CoCr₂SSe₃ (P1), neutral Va_Se center (site 2 of 3), supercell of 28 atoms by r2SCAN -> mean density of states in a window of roughly ±0.4 eV centred on EF 0.457 states/eV per atom, spin polarization around the Fermi energy -10.31 %, total magnetic moment per cell 1.124 Bohr magnetons, largest atomic spin magnetic moment 2.895 Bohr magnetons
AgBiSb₂Te₄ (I4/mmm) by HSE06 (remark: doubtful: the cell and its end members may not have kept one structure) -> energy relative to the composition-weighted average of AgSb₃Te₄ and AgBi₃Te₄ in their I4/mmm forms -0.006 meV atom⁻¹
V₂Pd₅ (C2/c), (001) surface, 10.5 Å thick by HSE06 -> mean density of states in a window of roughly ±0.2 eV centred on EF 0.345 states/eV per atom, spin polarization around the Fermi energy 11.50 %, largest atomic spin magnetic moment 2.188 Bohr magnetons
Ta₂V₃W (R3̄m) by rev-vdW-DF2 -> mean density of states in a window of roughly ±0.4 eV centred on EF 0.759 states/eV per atom
Sr₂Rh (Fm3̄m) by WC (remark: doubtful: it includes the strain energy of another functional's geometry) -> enthalpy of formation -0.09 eV per atom
LiCa₂NSe (P4/mmm), O_N center, 1 out of 8 by PBEsol+D3(BJ) -> calculated largest energy gap near the Fermi level 0.809 eV, calculated gap between the highest occupied and lowest unoccupied levels 0.000 eV
RbAsO2 (Pbcm), neutral As vacancy, 32-atom cell by AM05 -> total magnetic moment per cell 1 Bohr magnetons, largest atomic spin magnetic moment 0.524 Bohr magnetons
SrSnS₂F (P4/nmm), (100) surface, 5.8 Å thick by r2SCAN -> average nearest-neighbor distance 2.431 Å, geometric slab thickness excluding atomic radii 4.491 Å, shortest interatomic distance 2.324 Å